Calculated properties

Q: What does DFT (r2SCAN) give for MgZnO₂ (Pmc21) with 6.25% of the Mg sites occupied by In (1.3×10²¹ cm⁻³) (atomically ordered alloy, neutral dopants on a regular lattice, r2SCAN cell of the dopant-free crystal, SOC off) (remark: the same calculation in HSE06 missed its lab check)?
A: The Burstein–Moss shift of the undoped host at the same electron concentration in the rigid-band approximation is 1.109 eV, the electron optical mass (pristine host, rigid-band model, same carrier concentration) is 0.506 m_e and the unscreened plasma energy Ep for an equal density of conduction electrons in the frozen band structure of the undoped crystal is 1.90 eV.

Task: estimate the HSE06 on r2SCAN geometries result for GaAlAs₂ (P-4m2) containing 1.4×10²¹ Si atoms/cm³ in place of 12.5% of the Al atoms (atomically ordered alloy, neutral dopants on a regular lattice, r2SCAN cell of the dopant-free crystal, SOC off) (remark: this method missed its lab check; the sampled k-points may miss some valleys).
Answer: optical bandgap increase of the undoped host with as many excess electrons in a homogeneous neutralizing background 0.457 eV, optical mass m_opt with the donors replaced by host atoms and jellium at the same free-electron count 0.354 m_e and unscreened ħω_p (undoped host, same electron count, jellium background) 2.31 eV

Task: estimate the LAK on r2SCAN geometries result for InSb (F-43m) at a substitutional Si doping level of 2.3×10²⁰ cm⁻³ (Sb-site dopant fraction x = 1.56%) (neutral dopant repeated periodically, cell clamped at the dopant-free r2SCAN+rVV10 lattice, SO coupling ignored) (remark: the same calculation in HSE06 missed its lab check).
Answer: blue shift of the absorption edge 0.265 eV, hole effective mass from the plasma frequency 0.374 m_e and plasma energy Ep without background dielectric screening 0.912 eV

Task: estimate the TASK on r2SCAN geometries result for ZnO in the P63mc structure containing 5.9×10²⁰ phosphorus impurities per cubic centimeter on 1.39% of the zinc lattice positions (periodic doping, neutral charge state, lattice vectors held at pristine r2SCAN values, 3m symmetry at the dopant, SOC off) (remark: the same calculation in HSE06 missed its lab check).
Answer: Burstein–Moss shift of the undoped host at the same electron concentration in the rigid-band approximation 1.584 eV, electron optical mass (pristine host, rigid-band model, same carrier concentration) 0.506 m_e and unscreened plasma energy Ep for an equal density of conduction electrons in the frozen band structure of the undoped crystal 2.19 eV

Q: What does LAK on r2SCAN geometries give for GaAlAs₂ (P-4m2) doped with magnesium to 3.4×10²⁰ cm⁻³ (3.12% of the gallium sites) (atomically ordered alloy, neutral dopants on a regular lattice, r2SCAN cell of the dopant-free crystal, SOC off) (remark: the same calculation in HSE06 missed its lab check)?
A: The blue shift of the absorption edge is 0.145 eV, the hole effective mass from the plasma frequency is 0.514 m_e and the plasma energy Ep without background dielectric screening is 0.958 eV.

Task: estimate the HSE06 on r2SCAN geometries result for InAs (F-43m) at 6.25% Hg occupancy of the In site (1.1×10²¹ Hg atoms per cm³) (neutral dopant repeated periodically, cell clamped at the dopant-free r2SCAN+rVV10 lattice, SO coupling ignored) (remark: this method missed its lab check).
Answer: rigid-band blue shift of the absorption edge of the undoped host at the same hole density 0.592 eV, optical m* (undoped host, RBA, same hole density p) 0.477 m_e and unscreened ħω_p (undoped host, rigid bands, same hole concentration) 1.79 eV

Q: What does TASK on r2SCAN geometries give for CdTe (F-43m) with Al on 6.25% of the Cd sites (9.0×10²⁰ cm⁻³) (periodic array of neutral dopants, at the undoped r2SCAN+rVV10 lattice, no spin-orbit coupling) (remark: the same calculation in HSE06 missed its lab check; the sampled k-points may miss some valleys)?
A: The optical bandgap increase of the undoped host with as many excess electrons in a homogeneous neutralizing background is 1.104 eV, the optical mass m_opt with the donors replaced by host atoms and jellium at the same free-electron count is 0.416 m_e and the unscreened ħω_p (undoped host, same electron count, jellium background) is 1.73 eV.